Task: estimate the HSE06 result for Cu<sub>3</sub>Ni<sub>3</sub>Ti<sub>4</sub> (Cmme) (superlattice, 2/2 stacking).
Answer: volume 13.2 Å^3/atom

Task: estimate the PET-OMAD-S (machine-learned potential) result for InGaAl2Sb2As2 (P222) (2 + 2 superlattice).
Answer: volume 21.6 Å^3/atom

Q: What does r²SCAN give for In<sub>2</sub>IrSn<sub>2</sub> (P4/nbm) (superlattice, 2/2 stacking)?
A: The volume is 24.0 Å^3/atom.

Q: What does r²SCAN give for GaGeY (P2/c) (superlattice, 2/2 stacking)?
A: The volume is 21.9 Å^3/atom.

Task: estimate the r²SCAN result for Sc2RuLi (Fm-3m).
Answer: volume 17.3 Å^3/atom

Q: What does PET-OMat-S (machine-learned potential) give for Cr<sub>8</sub>GaIn (P4/n) (superlattice, 2/2 stacking)?
A: The volume is 12.7 Å^3/atom.

Q: What does SevenNet-0 (machine-learned potential) give for Co<sub>5</sub>W (Cmmm)?
A: The volume is 11.4 Å^3/atom.

Task: estimate the MS-PBEl result for Li2Cd2Ag (P4/m) (1 + 1 superlattice).
Answer: volume 17.7 Å^3/atom

Task: estimate the SevenNet-0 (machine-learned potential) result for CdPt<sub>5</sub> (Cmmm).
Answer: volume 16.5 Å^3/atom

Q: What does PBEsol give for LaPtAuZn2 (P4/nmm)?
A: The volume is 19.4 Å^3/atom.

Q: What does PBEsol give for AlGe<sub>2</sub>Ni<sub>2</sub>Si (P1)?
A: The volume is 13.8 Å^3/atom.

Q: What does PET-OMAD-S (machine-learned potential) give for PbW<sub>3</sub> (Pm-3n)?
A: The volume is 17.1 Å^3/atom.